DFT results

(1-ethyl-1,4-cyclohexadiene)(ethylbenzene)ruthenium adsorbed on a full inhibitor layer of pyridine (bound by pyridine → C5H4N* + ½ H2; 4.7 per nm²), less one molecule per cell, on bare Cu(111) (1.48 nm² cell, gas at 10 Pa) was studied in transition-state theory on r2SCAN+rVV10 (remark: not checked against measurements; with estimated vibrations), where its log10 of the fractional coverage of physisorbed or chemisorbed intact molecules in equilibrium with the gas at 250 °C, not counting reactions equals -7.1.

Within transition-state theory on optB88-vdW//r2SCAN+rVV10, tricarbonyl(trimethylenemethane)ruthenium adsorbed on a full inhibitor layer of 1-octanethiol (bound by OctSH → C8H17S* + ½ H2; 5.6 per nm²) on pristine TiN(100) (1.78 nm² periodic slab, gas held at 10 Pa) (remark: not checked against measurements; with estimated vibrations) is found to have a log10 of the fractional coverage of physisorbed or chemisorbed intact molecules in equilibrium with the gas at 250 °C, not counting reactions of -10.5.

Within transition-state theory on r2SCAN+rVV10, H2 adsorbed on a full inhibitor layer of butanethiol (bound by BuSH + OH* → C4H9S* + H2O; 4.1 per nm²) on amorphous MoO3 with 4.1 OH per nm² (a model of molybdenum's native oxide) (1.46 nm² cell, gas at 10 Pa) (remark: this method missed its lab check on layers' densities and losses; one patch of a glass that a learned potential made) is found to have a log10 of the fractional coverage of physisorbed or chemisorbed intact molecules in equilibrium with the gas at 250 °C, not counting reactions of -7.8.

Within transition-state theory on r2SCAN+rVV10, tricarbonyl(trimethylenemethane)ruthenium adsorbed on a full inhibitor layer of 3-hexyne (bound by hexyne → C6H10*; 0.6 per nm²) on disordered RuO2 layer on Ru(0001), with 3.8 OH per nm² (a model of ruthenium's native oxide) (1.57 nm² cell, gas at 10 Pa) (remark: not checked against measurements; one patch of a glass that a learned potential made; with estimated vibrations) is found to have a log10 of the fractional coverage of physisorbed or chemisorbed intact molecules in equilibrium with the gas at 250 °C, not counting reactions of -4.8.

Within transition-state theory on rev-vdW-DF2//r2SCAN+rVV10, dicarbonyl(methylcyclopentadienyl)(nitrosyl)molybdenum adsorbed on a full inhibitor layer of aniline (bound by aniline → C6H6N* + ½ H2; 2.6 per nm²), less one molecule per cell, on clean Mo(110) surface (1.54 nm² periodic slab, gas held at 10 Pa) (remark: not checked against measurements; the adsorbed molecule has taken so much charge that it has all but reacted; with estimated vibrations) is found to have a log10 of the fractional coverage of physisorbed or chemisorbed intact molecules in equilibrium with the gas at 250 °C, not counting reactions of 0.0.

HfCl4 adsorbed on a full inhibitor layer of (dimethylamino)dimethyl(3,3,3-trifluoropropyl)silane (bound by SiMe2(C2H4CF3)(NMe2) → SiC6H13NF3* + CH3*; 1.3 per nm²), less one molecule per cell, on clean W(110) surface (1.48 nm² periodic slab, gas held at 10 Pa) was studied in transition-state theory on rev-vdW-DF2//r2SCAN+rVV10 (remark: not checked against measurements; with estimated vibrations), where its log10 of the fractional coverage of physisorbed or chemisorbed intact molecules in equilibrium with the gas at 250 °C, not counting reactions equals 0.0.

HfCl4 adsorbed on bare tetragonal W2N(001), of the β-Mo2N type (1.46 nm² cell, gas at 10 Pa) was studied in transition-state theory on rev-vdW-DF2//r2SCAN+rVV10 (remark: not checked against measurements; its electronic state is in doubt; the slab has a lower form), where its log10 of the fractional coverage of physisorbed or chemisorbed intact molecules in equilibrium with the gas at 250 °C, not counting reactions equals 0.0.

Within transition-state theory on optB88-vdW//r2SCAN+rVV10, bis(ethylcyclopentadienyl)ruthenium adsorbed on a full inhibitor layer of (tert-butyl)(dimethylamino)dimethylsilane (bound by SiMe2(tBu)(NMe2) → SiC8H20N* + ½ H2; 1.9 per nm²) on clean Ru(0001) surface (1.57 nm² periodic slab, gas held at 10 Pa) (remark: not checked against measurements; with estimated vibrations) is found to have a log10 of the fractional coverage of physisorbed or chemisorbed intact molecules in equilibrium with the gas at 250 °C, not counting reactions of -5.0.

Within transition-state theory on optB88-vdW//r2SCAN+rVV10, tetrakis(ethylmethylamido)hafnium adsorbed on amorphous HfO2 with a surface F density of 6.7 nm⁻² (1.19 nm² periodic slab, gas held at 10 Pa) (remark: not checked against measurements; crowded by its periodic images; one patch of a glass that a learned potential made; the slab has a lower form) is found to have a log10 of the fractional coverage of physisorbed or chemisorbed intact molecules in equilibrium with the gas at 250 °C, not counting reactions of 0.0.

MoO2Cl2 adsorbed on a full inhibitor layer of (dimethylamino)trimethylsilane (bound by SiMe3(NMe2) → SiC5H14N* + H*; 2.7 per nm²), less one molecule per cell, on bare Si-Co-Si-terminated CoSi2(111) surface (1.10 nm² periodic slab, gas held at 10 Pa) was studied in transition-state theory on r2SCAN+rVV10 (remark: not checked against measurements; with estimated vibrations), where its log10 of the fractional coverage of physisorbed or chemisorbed intact molecules in equilibrium with the gas at 400 °C, not counting reactions equals 0.0.

Mo(CO)6 adsorbed on (101) surface of α-cristobalite SiO2 with 4.9 single Si-OH groups per nm² (1.63 nm² periodic slab, gas held at 10 Pa) was studied in transition-state theory on optB88-vdW//r2SCAN+rVV10 (remark: not checked against measurements), where its log10 of the fractional coverage of physisorbed or chemisorbed intact molecules in equilibrium with the gas at 250 °C, not counting reactions equals -7.2.

Within transition-state theory on optB88-vdW//r2SCAN+rVV10, H2 adsorbed on a full inhibitor layer of ethanol (bound by EtOH + OH* → C2H5O* + H2O; 5.7 per nm²) on wurtzite-type CoO(0001) surface with a bridging OH coverage of 5.7 nm⁻² (model of the native oxide of Co) (1.40 nm² periodic slab, gas held at 10 Pa) (remark: r2SCAN+rVV10 missed its lab check on layers' densities and losses; includes a rearrangement of the surface; the reference surface relaxed to a lower form; this method nearly closes the oxide's gap) is found to have a log10 of the fractional coverage of physisorbed or chemisorbed intact molecules in equilibrium with the gas at 250 °C, not counting reactions of -8.6.

Within transition-state theory on HSE06-D3(BJ)//r2SCAN+rVV10, MoCl5 adsorbed on a full inhibitor layer of FC6H4NH2 (bound by FC6H4NH2 + OH* → C6H5NF* + H2O; 3.6 per nm²) on amorphous Al2O3 surface bearing 7.2 OH groups per nm² (1.11 nm² periodic slab, gas held at 10 Pa) (remark: not checked against measurements; one patch of a glass that a learned potential made; the adsorbed precursor is ionized, so this holds only at about one per cell; the slab has a lower form; with estimated vibrations) is found to have a log10 of the fractional coverage of physisorbed or chemisorbed intact molecules in equilibrium with the gas at 400 °C, not counting reactions of -3.1.

Within transition-state theory on optB88-vdW//r2SCAN+rVV10, (cyclopentadienyl)tris(dimethylamido)hafnium adsorbed on amorphous Si3N4 with 4.3×10¹⁴ cm⁻² NH2 and 4.3×10¹⁴ cm⁻² NH (1.16 nm² periodic slab, gas held at 10 Pa) (remark: not checked against measurements; a lower, reacted state exists; one patch of a glass that a learned potential made; the slab has a lower form) is found to have a log10 of the fractional coverage of physisorbed or chemisorbed intact molecules in equilibrium with the gas at 250 °C, not counting reactions of -3.9.

Within transition-state theory on ωB97M-V//r2SCAN+rVV10, GeCl4 adsorbed on Si(110), with one H on each top Si atom (1.25 nm² cell, gas at 10 Pa) (remark: not checked against measurements) is found to have a log10 of the fractional coverage of physisorbed or chemisorbed intact molecules in equilibrium with the gas at 250 °C, not counting reactions of -9.0.

Bis(ethylcyclopentadienyl)ruthenium adsorbed on a full inhibitor layer of 3-hexyne (bound by hexyne + H* → C6H11*; 2.7 per nm²), less one molecule per cell, on amorphous WO3 with 4.1 OH per nm² (a model of tungsten's native oxide) (1.46 nm² cell, gas at 10 Pa) was studied in transition-state theory on rev-vdW-DF2//r2SCAN+rVV10 (remark: not checked against measurements; one patch of a glass that a learned potential made; with estimated vibrations), where its log10 of the fractional coverage of physisorbed or chemisorbed intact molecules in equilibrium with the gas at 250 °C, not counting reactions equals -7.0.

H2 adsorbed on a full inhibitor layer of trimethoxy(propyl)silane (bound by Si(nPr)(OMe)3 → SiC5H13O2* + CH3O*; 1.3 per nm²) on bare C54 TiSi2(001) surface (1.57 nm² periodic slab, gas held at 10 Pa) was studied in transition-state theory on rev-vdW-DF2//r2SCAN+rVV10 (remark: r2SCAN+rVV10 missed its lab check on layers' densities and losses; the slab has a lower form), where its log10 of the fractional coverage of physisorbed or chemisorbed intact molecules in equilibrium with the gas at 250 °C, not counting reactions equals -7.1.

(tert-butyl)phosphine adsorbed on bare Ge(100), with buckled dimers (p(2×2)) (1.28 nm² cell, gas at 10 Pa) was studied in transition-state theory on rev-vdW-DF2//r2SCAN+rVV10 (remark: this method missed its lab check on desorption), where its log10 of the fractional coverage of physisorbed or chemisorbed intact molecules in equilibrium with the gas at 250 °C, not counting reactions equals -1.8.

Methoxo(methyl)bis(methylcyclopentadienyl)hafnium adsorbed on OH-terminated 4H-SiC(0001) (one OH per surface Si atom) (0.98 nm² periodic slab, gas held at 10 Pa) was studied in transition-state theory on HSE06-D3(BJ)//r2SCAN+rVV10 (remark: not checked against measurements; on the hexagonally stacked one of this polytype's two terraces), where its log10 of the fractional coverage of physisorbed or chemisorbed intact molecules in equilibrium with the gas at 250 °C, not counting reactions equals -7.3.

H2O adsorbed on a full inhibitor layer of ethanol (bound by EtOH + OH* → C2H5O* + H2O; 4.5 per nm²) on hydroxylated monoclinic ZrO2(-111), with 4.5 bridging OH per nm² (1.33 nm² cell, gas at 10 Pa) was studied in transition-state theory on ωB97M-V//r2SCAN+rVV10 (remark: r2SCAN+rVV10 missed its lab check on layers' densities and losses), where its log10 of the fractional coverage of physisorbed or chemisorbed intact molecules in equilibrium with the gas at 250 °C, not counting reactions equals -1.1.

Within transition-state theory on rev-vdW-DF2//r2SCAN+rVV10, tetrakis(dimethylamido)hafnium adsorbed on a full inhibitor layer of butanal (bound by butanal → C4H7O* + ½ H2; 6.1 per nm²) on clean Co(0001) surface (1.47 nm² periodic slab, gas held at 10 Pa) (remark: not checked against measurements; with estimated vibrations) is found to have a log10 of the fractional coverage of physisorbed or chemisorbed intact molecules in equilibrium with the gas at 250 °C, not counting reactions of -11.2.

MoCl5 adsorbed on a full inhibitor layer of (dimethylamino)trimethylsilane (bound by SiMe3(NMe2) + H* → SiC3H9* + C2H7N; 2.8 per nm²) on hydroxylated wurtzite ZnO(0001), with 5.6 bridging OH per nm² (1.44 nm² cell, gas at 10 Pa) was studied in transition-state theory on HSE06-D3(BJ)//r2SCAN+rVV10 (remark: not checked against measurements; its electronic state is in doubt; the polar slab has an unscreened field; with estimated vibrations), where its log10 of the fractional coverage of physisorbed or chemisorbed intact molecules in equilibrium with the gas at 400 °C, not counting reactions equals -10.8.